First-principles data

formula & case & functional & remark & result \\
\hline
2H-MoTe$_{2}$ (space group P63/mmc) doped with 1.6×10²¹ cm⁻³ antimony occupying 6.25% of the tellurium sites & bulk layered crystal, periodic array of neutral dopants, at the undoped r2SCAN+rVV10 lattice, no spin-orbit coupling & TASK on r2SCAN+rVV10 geometries & not checked against measurements & E$_{V}$ − E$_{F}$ (undoped host with the same number of holes in jellium) 0.234 eV \\
ZnTe (F-43m) with As on 6.25% of the Te sites (1.1×10²¹ cm⁻³) & periodic array of neutral dopants, at the undoped r2SCAN+rVV10 lattice, no spin-orbit coupling & HSE06 on r2SCAN geometries & not checked against measurements & energy of the VBM above the Fermi level for the undoped host at the same hole concentration, assuming rigid bands 0.255 eV; D(E$_{F}$) for rigid bands of the pure host at matched hole density 6.8e+21 per eV per cm³ \\
Zn-doped SiGe (F-43m, 3.7×10²⁰ cm⁻³, 1.56% of Ge sites substituted) & ordered alloy, periodic array of neutral dopants, at the undoped r2SCAN lattice, no spin-orbit coupling & DFT-r2SCAN & not checked against measurements & depth of the Fermi level below the VBM 0.242 eV; conduction band edge energy measured from the Fermi level 0.885 eV \\
aluminum-doped Si$_{3}$Ge (P-4m2) containing 1.9×10²⁰ cm⁻³ of substitutional Al_Si (0.521% of that sublattice) & ordered alloy, periodic array of neutral dopants, site beside 2 Si and 2 Ge, at the undoped r2SCAN lattice, site symmetry mm2, no spin-orbit coupling & LAK on r2SCAN geometries & not checked against measurements; another form is close in energy, and other methods may prefer it & E$_{V}$ − E$_{F}$ (undoped host with the same number of holes in jellium) 0.120 eV \\